Calculated properties

Formula, Space group, Method, Theoretical E_g [eV]
HfMo4N4, I4/m, DFT (LDA), 0.00
Ta2RuSi2, P4/mbm, DFT-PBEsol, 0.00